Calculated properties

* PdZrWS6 (Cm, monoclinic), Bi dopant on a S site (site 3 of 6), 1 out of 18: DFT-PBE average DOS within approximately ±0.4 eV of the Fermi level 0.234 states/eV per atom
* ordered Si1.5Ge0.5C (P3m1, trigonal), As dopant on a Ge site, 1 out of 4: GFN1-xTB (tight binding) average DOS within approximately ±0.4 eV of the Fermi level 0.224 states/eV per atom
* C15 ZrMo2, neutral missing Mo atom, 24-site supercell: DFT (r2SCAN) average DOS within approximately ±0.4 eV of the Fermi level 0.808 states/eV per atom
* ordered Hf0.5Ti0.5N (P4/mmm, tetragonal): DFT-PBE average DOS within approximately ±0.4 eV of the Fermi level 0.404 states/eV per atom
* Ag12AlSiSb2 (Fmm2, orthorhombic): rSCAN average DOS within approximately ±0.4 eV of the Fermi level 0.247 states/eV per atom
* IrPt3Si4 (Pm, monoclinic), Ga dopant on a Pt site (site 2 of 3), doped with 16.7% gallium: BLYP average DOS within approximately ±0.4 eV of the Fermi level 0.254 states/eV per atom
* NbMoSe2Te2 (P-6m2, hexagonal), As dopant on a Te site, 1 out of 8: PBE+D3(BJ) (remark: doubtful: the average over energy may be far from the value at the Fermi level itself, and can even change the other way) average DOS within approximately ±0.4 eV of the Fermi level 0.513 states/eV per atom
* AuSb2 (Pa-3), P substituting for Sb, 1 in 16: DFT-PBEsol average DOS within approximately ±0.4 eV of the Fermi level 0.403 states/eV per atom
* fluorite-type platinum dialuminide (Fm-3m, cubic), neutral Al antisite on the Pt site, 24-site supercell: optB88-vdW average DOS within approximately ±0.4 eV of the Fermi level 0.371 states/eV per atom
* H-phase Ti2CS, Hf dopant on a Ti site, 1 out of 16: DFT (r2SCAN) average DOS within approximately ±0.4 eV of the Fermi level 0.303 states/eV per atom
* delta-hafnium nitride, S dopant on a N site, 1 out of 16: DFT (r2SCAN) average DOS within approximately ±0.4 eV of the Fermi level 0.289 states/eV per atom
* ZrSnTe4 (P2/m, monoclinic), neutral Sn self-interstitial, 24-site supercell: DFT (LDA) average DOS within approximately ±0.4 eV of the Fermi level 0.458 states/eV per atom
* LaNiBN (P4/nmm): DFT-PBE average DOS within approximately ±0.4 eV of the Fermi level 0.430 states/eV per atom
* ZrPtSi2 (Pmc21, orthorhombic), neutral missing Pt atom, 32-site supercell: rVV10 average DOS within approximately ±0.4 eV of the Fermi level 0.467 states/eV per atom
* KNi2Se2 (I4/mmm): DFT-PBEsol average DOS within approximately ±0.4 eV of the Fermi level 1.089 states/eV per atom
* Ti5VN6 (C2/m, monoclinic): DFT (r2SCAN) average DOS within approximately ±0.4 eV of the Fermi level 0.463 states/eV per atom
* 1T-platinum diselenide: rev-vdW-DF2 average DOS within approximately ±0.4 eV of the Fermi level 0.252 states/eV per atom
* LiMoC2 (R-3m, rhombohedral), Ti dopant on a Mo site, 1 out of 7: DFT (r2SCAN) (remark: doubtful: the cells may differ in a second way, such as a distortion that only some of them made, so their differences needn't come from the stated change) average DOS within approximately ±0.4 eV of the Fermi level 0.412 states/eV per atom
* ZnAg3 (P63/mmc, hexagonal), Cu dopant on a Zn site, doped with 16.7% copper: optB88-vdW (remark: doubtful) average DOS within approximately ±0.4 eV of the Fermi level 0.266 states/eV per atom
* RuCuAl4 (I422, tetragonal): DFT-PBEsol average DOS within approximately ±0.4 eV of the Fermi level 0.487 states/eV per atom
* TaMo2ReS8 (Pmm2, orthorhombic): rev-vdW-DF2 average DOS within approximately ±0.4 eV of the Fermi level 0.413 states/eV per atom
* AgVOSe (Pmm2, orthorhombic): DFT (r2SCAN) average DOS within approximately ±0.4 eV of the Fermi level 0.372 states/eV per atom, spin polarization near the Fermi level 90.96 %, largest on-site spin moment 1.954 Bohr magnetons
* ZrMoSe2Te2 (Pm, monoclinic), neutral Se antisite on the Te site (3-fold site), 24-site supercell: DFT (LDA) average DOS within approximately ±0.4 eV of the Fermi level 0.491 states/eV per atom
* Hf2TiSe6 (C2/m, monoclinic), In dopant on a Hf site, doped with 25% indium: PBE+D3(BJ) average DOS within approximately ±0.4 eV of the Fermi level 0.251 states/eV per atom